First-principles data

With RPBE, we obtain for O2 on clean Ni(111) (non-dissociative adsorption, θ = 1.20 nm⁻²) (remark: at best metastable, as a reacted form is lower in r2SCAN+rVV10) a closest bonding distance of adsorbate O to surface Ni of 1.84 angstrom.